DFT results

formula	symmetry	case	functional	result
huntite-type YGa<sub>3</sub>B<sub>4</sub>O<sub>12</sub>	-	-	DFT-r2SCAN	theoretical electronic band gap 5.55 eV
MgGeP2	I-42d	-	DFT-r2SCAN	modulus of rigidity 35 GPa; Young's modulus of elasticity 90 GPa
InCd<sub>2</sub>CuSe<sub>4</sub> (001) surface	#121	-	DFT-r2SCAN	E<sub>surf</sub> 0.52 J/m2
CdCu<sub>2</sub>SiTe<sub>2</sub>Se<sub>2</sub>	#5	temperature: 300, bands: hse06, carriers: holes, doping: 19	perturbation theory (r2SCAN)	electronic relative permittivity ε<sub>el</sub> provided to AMSET 9.7